Computed values

crystal & symmetry & case & functional & remark & isotropic ²⁷Al hyperfine coupling a [MHz] & axial ²⁷Al hyperfine coupling b (A∥ = a + 2b) [MHz] \\
\hline
wurtzite AlN & P63mc & Pd on Al's site, charge -1, spin 1, about Cs symmetry, nucleus: Al with 4 N at 1.84 to 1.90 Å, 3.17 Å from the atom with the most spin, mean of 2 alike & HSE & the isotropic part lacks core polarization & -5.18 & 0.37 \\
α-aluminium oxide & #167 & Co-on-Al substitution ($\mathrm{Co_{Al}}$), charge -2, spin 1, about C3 symmetry, nucleus: Al with 6 O at 1.90 to 1.93 Å, 2.6 Å from the atom with the most spin & HSE & the isotropic part lacks core polarization & -1.22 & 0.99 \\